Computed values

atomic N adsorbed on Ru(0001) precovered with 1.3 PhEt per nm² (1.59 nm² cell, PhEt: ethylbenzene) was studied in rev-vdW-DF2, where its net Bader charge on the adsorbate equals -0.89 e, its work function change on adsorption equals 0.02 eV and its highest harmonic wavenumber of the adsorbate equals 540 cm-1.